First-principles data

At the HSE06 on r2SCAN geometries level, an O atom (bonded to 1 In and 2 Zn at 1.87 to 2.04 Å) in non-crystalline InGaZnO$_{4}$ (pristine, quenched model 7) (remark: such values missed their lab check; a learned potential made the glass; the sign means little, as η is near 1) shows a quadrupole coupling C_Q of ¹⁷O of -3.38 MHz.